Calculated properties

Within HSE06 ΔSCF on r²SCAN+rVV10 geometries, a surface Zn atom (bonded to 3 S, and to O of the adsorbate; 0.3 Å below the adsorbate-free surface's top heavy atom) beside intact adsorbed EtOH on bare zinc-blende ZnS(110) (0.82 nm⁻² coverage) (remark: its lab check passed, but had no case like this; its calibration, in a metal, may not carry over) is found to have a Zn 2p3/2 core-level binding energy (CLBE, from the surface's pre-adsorption vacuum level, aligned to one measured peak) of 1027.16 eV.
A surface Zn atom (bonded to 3 O, and to N of the adsorbate; 1.2 Å below the adsorbate-free surface's top heavy atom) beside the adsorbed product of the step O-Ga(NMe2)2* + H2O → O-Ga(NMe2)(OH)* + HNMe2 (earlier: Ga(NMe2)3 monomer binds at O-H and loses NMe2 as HNMe2) on (0001) face of wurtzite-structure ZnO after hydroxylation, carrying 5.6 OH bridges per nm² (0.92 nm⁻² coverage) was studied in PBEsol ΔSCF on r²SCAN+rVV10 geometries (remark: its lab check passed, but had no case like this; the slab has an unscreened polarization field; the slab's own field lowers the top's lines by roughly 0.2 eV against the substrate's; its calibration, in a metal, may not carry over; the product may have lower forms), where its Zn 2p3/2 core-level binding energy (CLBE, from the surface's pre-adsorption vacuum level, aligned to one measured peak) equals 1024.26 eV.
Within r²SCAN ΔSCF on r²SCAN+rVV10 geometries, a Zn atom (bonded to 2 C, and to O of the surface) of intact adsorbed ZnEt2 on MgO(111) after surface hydroxylation, with 13.1 OH/nm² in bridging positions (1.09 nm⁻² coverage) (remark: its lab check passed, but had no case like this; its calibration, in a metal, may not carry over) is found to have a Zn 2p3/2 core-level binding energy (CLBE, from the surface's pre-adsorption vacuum level, aligned to one measured peak) of 1024.72 eV.
Within r²SCAN ΔSCF on r²SCAN+rVV10 geometries, a surface Zn atom (bonded to 5 O; 3.2 Å below the adsorbate-free surface's top heavy atom) beside the adsorbed product of the step O-H* + O-AlMeCl* → (O)2AlCl* + CH4 (earlier: AlMe2Cl monomer binds at O-H and loses Me as CH4) on amorphous InGaZnO₄ with 6.9 OH groups/nm² (0.86 nm⁻² coverage) (remark: its lab check passed, but had no case like this; one small patch, and a learned potential made the glass; the surface is metastable, as it has a lower form; its calibration, in a metal, may not carry over; the product may have lower forms) is found to have a Zn 2p3/2 core-level binding energy (CLBE, from the surface's pre-adsorption vacuum level, aligned to one measured peak) of 1026.06 eV.